Computed values

When Ti5Mo in P4/mmm is calculated with DFT-r2SCAN, the Bader volume averaged over Ti sites is 15.9 Å3 and the Bader volume averaged over Mo sites is 22.8 Å3.
When CsH$_2$ClF$_8$ in P$\bar{1}$ is calculated with r2SCAN shifted to the HSE06 gap, the energy at which direct absorption first reaches 1 per micrometre is 3.98 eV, the calculated absorption threshold measured from the band-gap energy is 0.00 eV, the energy at which direct absorption first reaches 10 per micrometre is 4.01 eV, the direct optical absorption coefficient α at λ = 589 nm is 0.00 per μm and the limiting efficiency of a 0.5-micrometre-thick solar cell based on the direct absorption spectrum is 0.0 %.
We ran r2SCAN with spin–orbit coupling on Na$_2$ZnSiTe$_4$ in I$\bar{4}$2m and found that its valence-band spin-splitting energy is 28 meV, its spin splitting Δ$_{CB}$ is 4 meV and its spin-splitting coefficient α$_{CB}$ is 0.18 eV Å.
We ran DFT-r2SCAN on Y8AsP3S4 in R-3m and found that its reflectance at 450 nm is 23 %, its reflectance at 550 nm is 15 %, its reflectance at 633 nm is 3 % and its reflectance at 650 nm is 4 %.